Calculated properties

r2SCAN+rVV10 predicts that Ca-doped BaZrO₃ perovskite (1 Ca replacing Ba per 8 f.u.) (vanishing stress tensor) (remark: not checked against measurements) has a formation energy relative to 0.875 perovskite BaZrO₃ + 0.125 perovskite CaZrO₃ of 105.6 meV per formula unit.